Computed values

N on O's site next to Si on Hf's site in HfSiO4 (I41/amd) (charge +3, atom: Si with 4 O at 1.65 to 1.98 Å and 1 N at 1.85 Å, part of the defect) was studied in HSE06 ΔSCF on r²SCAN geometries (remark: such values missed their lab check; the frozen core may make Si's shifts 10 to 20% too large), where its Si 2p core-level shift relative to the perfect crystal equals 2.59 eV.
A Ta_Hf-Sn_Hf pair in monoclinic HfO2 (P21/c, No. 14) (charge -1, atom: Ta with 7 O at 1.90 to 2.19 Å, part of the defect) was studied in r²SCAN ΔSCF (remark: such values missed their lab check, which had only other elements; the frozen core may make Ta's shifts 10 to 20% too large; less sure, as charge may have moved towards the hole), where its Ta 4f XPS chemical shift vs. Ta on the Hf site (q = +1) equals -1.47 eV and its final-state relaxation contribution to the Ta 4f BE shift (reference: Ta on the Hf sublattice at charge +1) equals -0.63 eV.
Within r2SCAN meta-GGA, Al on La's site next to interstitial H in hexagonal La2O3 (P-3m1) (charge -1, Cs symmetry, local vibrational mode: the highest of 7) is found to have a harmonic wavenumber ν̃ of 1058 cm⁻¹, an ω_harm (70-site cell, 1 k-point) of 1065 cm⁻¹ and a harmonic LVM frequency ω after D-for-H substitution at the defect of 763 cm⁻¹.
Within r²SCAN on r²SCAN+rVV10 geometries, the adsorbed product of the step O-Mo(NtBu)2(NMe2)* + H2S → O-Mo(NtBu)2(SH)* + HNMe2 (earlier: Mo(NtBu)2(NMe2)2 binds at O-H and loses NMe2 as HNMe2) on α-cristobalite SiO2(101) with 4.9 single silanols per nm² (coverage 0.61 per nm²) (remark: the product may have lower forms) is found to have an E_vac(with adsorbate) − E_vac(without adsorbate) of -0.42 eV.